Computed values

| crystal | space group | case | theory | remark | ω_max(Γ) [cm⁻¹] |
|---|---|---|---|---|---|
| Ca3ZnO4 | No. 65 | - | optB88-vdW | without LO-TO splitting | 513 |
| CsAcSeTe | No. 160 | uniaxial strain ε = -2.4% along [0001] | PET-OMat-S (machine-learned potential) | without LO-TO splitting | 123 |
| MnZnGe | P4/nmm | - | HSE | not the ground state; without LO-TO splitting | 231 |
| Ti2Co3Al | R-3m | - | PET-OMat-S (machine-learned potential) | without LO-TO splitting | 508 |
| YScO4 | Cm | - | GGA-PBEsol | without LO-TO splitting | 903 |
| KRhSe2 | No. 160 | +3% equibiaxial strain in (0001) | rev-vdW-DF2 | without LO-TO splitting | 219 |
| Cd4Zn3S6Se | R3m | -0.5% biaxial strain in the (0001) plane | GGA-PBEsol | without LO-TO splitting | 333 |
| InGaPBi | P2221 | - | PET-OMAD-S (machine-learned potential) | without LO-TO splitting | 293 |
| CuGaGe | No. 216 | - | PET-OMat-S (machine-learned potential) | without LO-TO splitting | 176 |
| LaNaOTe | No. 129 | - | BEEF-vdW | without LO-TO splitting | 409 |
| Ag2Te | P63/mmc | - | GGA-PBEsol | without LO-TO splitting | 115 |
| TiZrTa2N4 | No. 25 | - | GGA-PBEsol | without LO-TO splitting | 693 |